{"formula": "Ca2BaO3", "sg": "P-3m1", "case": "(10-11) slab", "xc": "r2SCAN", "surface energy γ [J/m^2]": 0.64}
{"formula": "CuSb2F12 (copper(II) hexafluoroantimonate)", "sg": "P-1", "case": "(001) slab", "xc": "r2SCAN+rVV10", "surface energy γ [J/m^2]": 0.15}